When CH2ClI (Pna2_1) ((001) in-plane biaxial strain of -0.5%) is calculated with DFT (r2SCAN), the harmonic mean of the directional hole effective masses is 2.653 m0. When SnGa5La3O14 (P321) ((0001) biaxial strain, ε∥ = -3%, ε⊥ = 0) is calculated with DFT (r2SCAN) (remark: doubtful), the harmonic mean of the directional hole effective masses is 3.264 m0.